Computed values

harmonic transition-state theory on RPBE//rev-vdW-DF2 gives loss of H from cyclo[C(C(C)(CH2))CCHC(CH2)CHCH]* to the surface, giving cyclo[C(C(C)(CH2))CCC(CH2)CHCH]* + H*, on Ru(10-15) a log10 of the forward rate constant in s⁻¹ (200 °C) of 8.9, a log10 of the forward rate constant in s⁻¹ (300 °C) of 9.7, a log10 of the forward rate constant in s⁻¹ (400 °C) of 10.3 and a log10 of the backward rate constant in s⁻¹ (300 °C, per site at unit coverages) of 6.9.
harmonic transition-state theory on rev-vdW-DF2 predicts that the surface reaction AlH(CH3)2_ads → AlH(CH3)_ads + CH3_ads on Al3Ti(110), Al termination (remark: this method missed its lab check on barriers; no saddle was found on the path) has a log10 of the forward rate constant in s⁻¹ (200 °C) of 12.8, a log10 of the forward rate constant in s⁻¹ (300 °C) of 12.9, a log10 of the forward rate constant in s⁻¹ (400 °C) of 13.0, a log10 of the backward rate constant in s⁻¹ (300 °C, per site at unit coverages) of 12.0 and a log10 of the reaction probability per collision from the gas (300 °C) of 0.0.
harmonic transition-state theory on RPBE//rev-vdW-DF2 predicts that SiCl3I(a) → SiCl2I(a) + Cl(a) on NiSi(111)-Ni/Si (remark: the reactant is unbound in this method, so this means little) has a log10 of the forward rate constant in s⁻¹ (200 °C) of 3.6, a log10 of the forward rate constant in s⁻¹ (300 °C) of 5.3 and a log10 of the forward rate constant in s⁻¹ (400 °C) of 6.5.
harmonic transition-state theory on r2SCAN+rVV10//rev-vdW-DF2 predicts that Cl atom transfer from adsorbed SiCl2I to the Si-terminated (112) surface of tetragonal MoSi2, leaving SiClI* (remark: the same calculation in rev-vdW-DF2 missed its lab check on barriers; the saddle has no imaginary mode on a rigid slab) has a log10 of the forward rate constant in s⁻¹ (200 °C) of 10.5, a log10 of the forward rate constant in s⁻¹ (300 °C) of 10.8, a log10 of the forward rate constant in s⁻¹ (400 °C) of 11.1 and a log10 of the backward rate constant in s⁻¹ (300 °C, per site at unit coverages) of 7.1.
harmonic transition-state theory on RPBE//rev-vdW-DF2 predicts that H loss from adsorbed NH3 to give NH2* and H* on Mo(110) after preadsorption of 1.7 C5H5 per nm² (slab cell with a surface area of 1.75 nm²) has a log10 of the forward rate constant in s⁻¹ (200 °C) of 3.9, a log10 of the forward rate constant in s⁻¹ (300 °C) of 5.3, a log10 of the forward rate constant in s⁻¹ (400 °C) of 6.3 and a log10 of the backward rate constant in s⁻¹ (300 °C, per site at unit coverages) of -0.7.
harmonic transition-state theory on rev-vdW-DF2 gives the reaction of adsorbed cyclo[C(CHCH)CHCHCHCH] with adsorbed O to adsorbed cyclo[C(CHCH)CCHCHCH] and OH on Ir(211) (remark: this method missed its lab check on barriers) a log10 of the forward rate constant in s⁻¹ (200 °C, per site at unit coverages) of -5.7, a log10 of the forward rate constant in s⁻¹ (300 °C, per site at unit coverages) of -2.4, a log10 of the forward rate constant in s⁻¹ (400 °C, per site at unit coverages) of -0.1 and a log10 of the backward rate constant in s⁻¹ (300 °C, per site at unit coverages) of -2.8.
harmonic transition-state theory on RPBE//rev-vdW-DF2 predicts that the elementary step CH3CNHCH3* + * → CH3CNHCH2* + H* on Rh(111) has a log10 of the forward rate constant in s⁻¹ (200 °C) of 3.4, a log10 of the forward rate constant in s⁻¹ (300 °C) of 5.0, a log10 of the forward rate constant in s⁻¹ (400 °C) of 6.2 and a log10 of the backward rate constant in s⁻¹ (300 °C, per site at unit coverages) of 5.9.
harmonic transition-state theory on rev-vdW-DF2 predicts that the reaction Ni(cyclo[C(CHCH3)CHCHCHCH])* → Ni* + cyclo[C(CHCH3)CHCHCHCH]* on Al/Ni-terminated NiAl(110) precovered with 2.1 I per nm² (slab cell with a surface area of 0.94 nm²) (remark: this method missed its lab check on clean surfaces' barriers; only an estimate, as no saddle converged) has a log10 of the forward rate constant in s⁻¹ (200 °C) of -4.6, a log10 of the forward rate constant in s⁻¹ (300 °C) of -1.6, a log10 of the forward rate constant in s⁻¹ (400 °C) of 0.5 and a log10 of the backward rate constant in s⁻¹ (300 °C, per site at unit coverages) of 4.2.